At the r2SCAN level, an O atom (bonded to 1 In, 1 Ga and 1 Zn at 1.82 to 2.25 Å) in InGaZnO₄ with an amorphous structure (defect-free quenched configuration #5) (remark: such values missed their lab check; a learned potential made the glass) shows an electric quadrupole coupling constant C_Q of the O-17 nucleus of 4.14 MHz and an asymmetry ηQ of the quadrupole coupling tensor of 0.78. According to r2SCAN+rVV10, the reaction Zn-O + H2O → Zn-OH + H-O of one molecule with one Zn-O bond in amorphous-phase Zn₂SiO₄ (at one 2.09 Å bond picked for a low product, with the attacked Zn bonded to 4 O, and the leaving O to 1 Si and 2 Zn at angles of 97° and 137° to the bond, in the product) (remark: a learned potential made the glass; other bonds change too) has a d(Zn–O) between the attacked and leaving atoms of 3.00 angstrom, a d(Zn–O) between the attacked atom and the O from the molecule of 1.91 angstrom, a d(O_molecule–H_transferred) of 4.46 angstrom and a leaving O–transferred H separation of 1.02 angstrom.